Computed values

formula; space group; functional; phonon free energy at 50 K [meV atom⁻¹]; phonon free energy at 100 K [meV atom⁻¹]; phonon free energy at 200 K [meV atom⁻¹]; phonon free energy at 298 K [meV atom⁻¹]; phonon free energy at 600 K [meV atom⁻¹]; phonon free energy at 1000 K [meV atom⁻¹]
monoclinic Cu2Ru3O8; C2/m, No. 12; r2SCAN; 68; 67; 59; 44; -37; -200
trigonal PaTiI6; P-31m, No. 162; r2SCAN+U+rVV10; 14; 4; -31; -78; -266; -577